DFT results

Within r2SCAN, Zr<sub>3</sub>Si<sub>2</sub> (P4/mbm, #127) is found to have a resistivity rise at 300 K of 0.38 % per K, a resistivity at 77 K of 4.2 μΩ cm, a resistivity of 8nm wire along best of three axes at 300 K of 45 μΩ cm, a current weighted mean free path at 300 K of 4.6 nm, a Drude lifetime at 300 K of 11 fs and an electronic thermal conductivity by Wiedemann Franz at 300 K of 21 W/(m K). Within PBEsol with spin–orbit coupling, Lu<sub>4</sub>Ir<sub>7</sub>Ge<sub>6</sub> (Im-3m, #229) is found to have a resistivity rise at 300 K of 0.36 % per K, a resistivity at 77 K of 8.1 μΩ cm, a resistivity of 8nm wire along best of three axes at 300 K of 72 μΩ cm, a current weighted mean free path at 300 K of 5.8 nm, a Drude lifetime at 300 K of 15 fs and an electronic thermal conductivity by Wiedemann Franz at 300 K of 15 W/(m K). Au<sub>5</sub>Sn (R32, #155) was studied in PBEsol with spin–orbit coupling, where its resistivity rise at 300 K equals 0.34 % per K, its resistivity at 77 K equals 3.8 μΩ cm, its resistivity of 8nm wire along best of three axes at 300 K equals 28 μΩ cm, its current weighted mean free path at 300 K equals 8.5 nm, its Drude lifetime at 300 K equals 8.4 fs and its electronic thermal conductivity by Wiedemann Franz at 300 K equals 44 W/(m K). LaPtAuGa<sub>2</sub> (P4/nmm, #129) was studied in PBEsol with spin–orbit coupling, where its resistivity rise at 300 K equals 0.34 % per K, its resistivity at 77 K equals 11 μΩ cm, its resistivity of 8nm wire along best of three axes at 300 K equals 48 μΩ cm, its current weighted mean free path at 300 K equals 2.9 nm, its Drude lifetime at 300 K equals 5.4 fs and its electronic thermal conductivity by Wiedemann Franz at 300 K equals 14 W/(m K). Within r2SCAN, B2 Rh5 Sc2 Zn1 (P4/mbm, #127) is found to have a resistivity rise at 300 K of 0.39 % per K, a resistivity at 77 K of 5.1 μΩ cm, a resistivity of 8nm wire along best of three axes at 300 K of 36 μΩ cm, a current weighted mean free path at 300 K of 6.5 nm, a Drude lifetime at 300 K of 14 fs and an electronic thermal conductivity by Wiedemann Franz at 300 K of 20 W/(m K). Sc<sub>3</sub>PtAl<sub>3</sub>Ge<sub>2</sub> (P-62m, #189) was studied in PBEsol with spin–orbit coupling, where its resistivity rise at 300 K equals 0.38 % per K, its resistivity at 77 K equals 6.9 μΩ cm, its resistivity of 8nm wire along best of three axes at 300 K equals 66 μΩ cm, its current weighted mean free path at 300 K equals 4.7 nm, its Drude lifetime at 300 K equals 10 fs and its electronic thermal conductivity by Wiedemann Franz at 300 K equals 14 W/(m K). La5Ru2 (C2/c) was studied in r2SCAN, where its resistivity rise at 300 K equals 0.34 % per K, its resistivity at 77 K equals 63 μΩ cm, its resistivity of 8nm wire along best of three axes at 300 K equals 240 μΩ cm, its current weighted mean free path at 300 K equals 1.1 nm, its Drude lifetime at 300 K equals 4.5 fs and its electronic thermal conductivity by Wiedemann Franz at 300 K equals 2.6 W/(m K). B2 MgAu (Pm-3m, #221) was studied in r2SCAN, where its resistivity rise at 300 K equals 0.34 % per K, its resistivity at 77 K equals 1.3 μΩ cm, its resistivity of 8nm wire along best of three axes at 300 K equals 15 μΩ cm, its current weighted mean free path at 300 K equals 16 nm, its Drude lifetime at 300 K equals 10 fs and its electronic thermal conductivity by Wiedemann Franz at 300 K equals 130 W/(m K). Within r2SCAN, LaPd<sub>2</sub>Ga<sub>3</sub> (P6/mmm, #191) is found to have a resistivity rise at 300 K of 0.35 % per K, a resistivity at 77 K of 3.7 μΩ cm, a resistivity of 8nm wire along best of three axes at 300 K of 29 μΩ cm, a current weighted mean free path at 300 K of 7.6 nm, a Drude lifetime at 300 K of 7.9 fs and an electronic thermal conductivity by Wiedemann Franz at 300 K of 39 W/(m K). L21 InCu2Dy was studied in r2SCAN, where its resistivity rise at 300 K equals 0.35 % per K, its resistivity at 77 K equals 3.3 μΩ cm, its resistivity of 8nm wire along best of three axes at 300 K equals 30 μΩ cm, its current weighted mean free path at 300 K equals 9.4 nm, its Drude lifetime at 300 K equals 12 fs and its electronic thermal conductivity by Wiedemann Franz at 300 K equals 44 W/(m K). Within r2SCAN, Mo2RhPt (Pmm2) is found to have a resistivity rise at 300 K of 0.37 % per K, a resistivity at 77 K of 1.4 μΩ cm, a resistivity of 8nm wire along best of three axes at 300 K of 15 μΩ cm, a current weighted mean free path at 300 K of 8.6 nm, a Drude lifetime at 300 K of 12 fs and an electronic thermal conductivity by Wiedemann Franz at 300 K of 63 W/(m K). B1 YAs was studied in r2SCAN, where its resistivity rise at 300 K equals 0.37 % per K, its resistivity at 77 K equals 4.7 μΩ cm, its resistivity of 8nm wire along best of three axes at 300 K equals 140 μΩ cm, its current weighted mean free path at 300 K equals 28 nm, its Drude lifetime at 300 K equals 43 fs and its electronic thermal conductivity by Wiedemann Franz at 300 K equals 19 W/(m K). Within r2SCAN, HoB2 (P6/mmm) is found to have a resistivity rise at 300 K of 0.47 % per K, a resistivity at 77 K of 1.4 μΩ cm, a resistivity of 8nm wire along best of three axes at 300 K of 26 μΩ cm, a current weighted mean free path at 300 K of 9.6 nm, a Drude lifetime at 300 K of 12 fs and an electronic thermal conductivity by Wiedemann Franz at 300 K of 52 W/(m K). Within r2SCAN, Ru<sub>2</sub>B<sub>3</sub> (P6<sub>3</sub>/mmc, #194) is found to have a resistivity rise at 300 K of 0.47 % per K, a resistivity at 77 K of 0.35 μΩ cm, a resistivity of 8nm wire along best of three axes at 300 K of 13 μΩ cm, a current weighted mean free path at 300 K of 31 nm, a Drude lifetime at 300 K of 40 fs and an electronic thermal conductivity by Wiedemann Franz at 300 K of 140 W/(m K). ZrW<sub>2</sub> (Fd-3m, #227) was studied in PBEsol with spin–orbit coupling, where its resistivity rise at 300 K equals 0.36 % per K, its resistivity at 77 K equals 1.8 μΩ cm, its resistivity of 8nm wire along best of three axes at 300 K equals 30 μΩ cm, its current weighted mean free path at 300 K equals 13 nm, its Drude lifetime at 300 K equals 19 fs and its electronic thermal conductivity by Wiedemann Franz at 300 K equals 61 W/(m K). Within r2SCAN, ScZr<sub>2</sub> (Cmcm, #63) is found to have a resistivity rise at 300 K of 0.36 % per K, a resistivity at 77 K of 8.4 μΩ cm, a resistivity of 8nm wire along best of three axes at 300 K of 71 μΩ cm, a current weighted mean free path at 300 K of 3.9 nm, a Drude lifetime at 300 K of 9.7 fs and an electronic thermal conductivity by Wiedemann Franz at 300 K of 14 W/(m K).